Calculated properties

1. reaction Mo(PhEt)2* + O* → Mo(PhEt)* + cyclo[C(CH2CH3)(O)CHCHCHCHCH]* on Mo(110), PhEt: ethylbenzene: harmonic transition-state theory on RPBE//rev-vdW-DF2 (remark: an adsorbate's ring lies on the surface, and has nearly left its metal; the path may rise further; only an estimate, as no saddle converged) log₁₀(k_−1/s⁻¹), reverse step, per site with θ = 1 for each reacting adsorbate, T = 300 °C -5.6
2. (0001)-oriented β-Si3N4 with 6.0 NH2 and 6.0 NH surface species per nm², band of the Hf-N stretch of NH2 bonded to Hf (mixed with the motion of the slab's own bonds; the higher in wavenumber of 2 such; one mode per cell) at the reacting site before the step N-HfCl(NH2)2* + NH3 → N-Hf(NH2)3* + HCl (earlier: HfCl4 binds at N-H and loses Cl as HCl, then NH3 replaces the grafted group's Cl with NH2, releasing HCl (twice)), 1.5 nm² cell: rev-vdW-DF2 (remark: such values missed their lab check in r2SCAN+rVV10; less sure, as it couples to atoms that were held) ν̃_harm 534 cm⁻¹